DFT results

When the removal of one surface atom as GeO(g) on H-passivated Si₀.₅Ge₀.₅(100)-2×1 (1 H/dimer atom) at an added O coverage of 6.5 atoms nm⁻² (1.23 nm² cell) is calculated with r2SCAN+rVV10 (remark: not checked against measurements; a rebuilt layer, which a real surface needn't reach; an upper bound; one random arrangement of the alloy), the ΔE_removal at the most favorable site found, with any ligands drawn from the surface is 5.39 eV.
We ran rev-vdW-DF2//r2SCAN+rVV10 on the removal of one surface atom as Rh(g) on initially bare Rh(111), after adsorbing 16.1 S per nm² (0.75 nm² cell) (remark: not checked against measurements; a rebuilt layer, which a real surface needn't reach; an upper bound; r2SCAN+rVV10's magnetism here may be an artefact) and found that its ΔE_removal at the most favorable site found, with any ligands drawn from the surface is 6.59 eV.
When the removal of one surface atom as Ir(g) on initially bare Ir(100), after adsorbing 3.4 S per nm² (1.18 nm² cell) is calculated with r2SCAN+rVV10 (remark: not checked against measurements; an upper bound), the ΔE_removal at the most favorable site found, with any ligands drawn from the surface is 8.29 eV.
We ran RPBE//r2SCAN+rVV10 on the removal of one surface atom as CBr2(g) on diamond(100)-(2×1), with one H on each dimer atom, after replacing 4.0 H per nm² by Br (1.01 nm² cell) (remark: not checked against measurements; an upper bound) and found that its ΔE_removal at the most favorable site found, with any ligands drawn from the surface is 8.19 eV.
We ran HSE06//r2SCAN+rVV10 on the removal of one surface atom as PO(g) on InP(110) surface carrying 8.2 adsorbed oxygen atoms per nm², with no adsorbates beforehand (1.47 nm² cell) (remark: not checked against measurements; a rebuilt layer, which a real surface needn't reach; an upper bound) and found that its ΔE_removal at the most favorable site found, with any ligands drawn from the surface is 4.87 eV.
When the removal of one surface atom as Ag(g) on F adsorbed on clean Ag(111), coverage 13.9 nm⁻² (0.86 nm² cell) is calculated with RPBE//r2SCAN+rVV10 (remark: not checked against measurements; a rebuilt layer, which a real surface needn't reach; an upper bound), the ΔE_removal at the most favorable site found, with any ligands drawn from the surface is 2.05 eV.
When the removal of one surface atom as AuF3(g) on F adsorbed on clean Au(100), coverage 5.9 nm⁻² (1.34 nm² cell) is calculated with r2SCAN+rVV10 (remark: not checked against measurements; an upper bound), the ΔE_removal at the most favorable site found, with any ligands drawn from the surface is 4.37 eV.
We ran rev-vdW-DF2//r2SCAN+rVV10 on the removal of one surface atom as Ta(g) on Cl adsorbed on clean Ta(110), coverage 6.5 nm⁻² (0.92 nm² cell) (remark: not checked against measurements; an upper bound) and found that its ΔE_removal at the most favorable site found, with any ligands drawn from the surface is 9.27 eV.
We ran r2SCAN+rVV10 on the removal of one surface atom as SiO(g) on 4H-SiC(000-1), with one H on each top C atom, after adsorbing 12.2 O per nm² (0.98 nm² cell) (remark: not checked against measurements; a rebuilt layer, which a real surface needn't reach; an upper bound; on the hexagonally stacked one of this polytype's two terraces) and found that its ΔE_removal at the most favorable site found, with any ligands drawn from the surface is 11.42 eV.
When the removal of one surface atom as TiI(g) on rearranged bare C54-TiSi₂(001) carrying 5.1 adsorbed I per nm² (1.57 nm² cell) is calculated with RPBE//r2SCAN+rVV10 (remark: not checked against measurements; a rebuilt layer, which a real surface needn't reach; an upper bound), the ΔE_removal at the most favorable site found, with any ligands drawn from the surface is 5.33 eV.
When the removal of one surface atom as CuF(g) on F adsorbed on clean Cu(100), coverage 11.8 nm⁻² (1.01 nm² cell) is calculated with RPBE//r2SCAN+rVV10 (remark: not checked against measurements; a rebuilt layer, which a real surface needn't reach; an upper bound), the ΔE_removal at the most favorable site found, with any ligands drawn from the surface is 1.92 eV.
When the removal of one surface atom as GeI4(g) on initially bare Ge(100), with buckled dimers (p(2×2)), after adsorbing 6.3 I per nm² (1.28 nm² cell) is calculated with HSE06//r2SCAN+rVV10 (remark: not checked against measurements; an upper bound), the ΔE_removal at the most favorable site found, with any ligands drawn from the surface is 3.66 eV.
When the removal of one surface atom as SiI2(g) on initially bare Si(100), with buckled dimers (p(2×2)), after adsorbing 6.8 I per nm² (1.18 nm² cell) is calculated with r2SCAN+rVV10 (remark: not checked against measurements; an upper bound), the ΔE_removal at the most favorable site found, with any ligands drawn from the surface is 5.27 eV.
We ran r2SCAN+rVV10 on the removal of one surface atom as RuF4(g) on F adsorbed on clean Ru(10-10), coverage 17.4 nm⁻² (0.92 nm² cell) (remark: not checked against measurements; a rebuilt layer, which a real surface needn't reach; an upper bound; its electronic state is in doubt; r2SCAN+rVV10's magnetism here may be an artefact) and found that its ΔE_removal at the most favorable site found, with any ligands drawn from the surface is 1.23 eV.
We ran HSE06//r2SCAN+rVV10 on the removal of one surface atom as H2O(g) on (-111) surface of monoclinic HfO₂, bare at first, then loaded with 3.1 HCl per nm² (1.31 nm² cell) (remark: not checked against measurements; a rebuilt layer, which a real surface needn't reach; an upper bound) and found that its ΔE_removal at the most favorable site found, with any ligands drawn from the surface is 1.11 eV.
We ran r2SCAN+rVV10 on the removal of one surface atom as TiBr4(g) on clean (110) surface of rutile-phase TiO₂ following HBr adsorption to a coverage of 7.8 molecules/nm² (1.15 nm² cell) (remark: not checked against measurements; a rebuilt layer, which a real surface needn't reach; an upper bound; sensitive to the slab's thickness) and found that its ΔE_removal at the most favorable site found, with any ligands drawn from the surface is 2.53 eV.